Calculated properties

At the PBE level, In2AlSb3 (P3m1) shows a mean atomic volume of 34 Å^3/atom. According to LDA, Ag3Cu2NiSn2 (Pmm2) (-2.25% biaxial strain in the (001) plane) has a mean atomic volume of 15 Å^3/atom. According to PET-OMAD-S (machine-learned potential), InGa3As4 (P-43m) has a mean atomic volume of 24 Å^3/atom. According to MACE-MPA-0 (machine-learned potential), CaZnO2 (I41/amd) has a mean atomic volume of 12 Å^3/atom. At the r²SCAN level, Hf3Zr5N8 (P3m1) shows a mean atomic volume of 12 Å^3/atom. According to GFN1-xTB (tight binding), HfSi2N4 (Pm) has a mean atomic volume of 13 Å^3/atom. At the PBEsol level, HfSiC2 (Pm) shows a mean atomic volume of 12 Å^3/atom. At the LDA level, TiNbGa2 (Pmmm) (ε_biax = -0.75% in the (001) plane) shows a mean atomic volume of 15 Å^3/atom.